r2SCAN with HSE06 band edges predicts that substitutional Cl on the Se site (Cl_{Se}) in RuMo2Se4 (P-1) (2i site at (0.28, 0.79, 0.78)) has a (1+/0) charge transition level above the VBM of 0.88 eV and a (1+/0) charge transition level below the CBM of 0.03 eV.

r2SCAN+rVV10 gives the (010) surface of Ag2HgSnS4 (Pmn21) (ending in Ag2S2 over S) a Δz of surface Ag (positive away from the slab center) of -0.59 Å and a Δz of surface S (positive away from the slab center) of 0.15 Å.

r²SCAN gives a (100)-oriented Ta2CN surface (P4/mmm) (a half-occupied layer of TaC termination above TaN) a mean in-plane tensile surface stress of 4.2 N/m.

HSE gives O vacancy in Y2ZnO4 (C2/m) (site 4i at 0.08 0 0.65) (remark: further charges may be stable) a (2+/1+) charge transition level above the VBM of 3.67 eV, a (2+/1+) charge transition level below the CBM of 0.96 eV, a (1+/0) charge transition level above the VBM of 4.25 eV and a (1+/0) charge transition level below the CBM of 0.38 eV.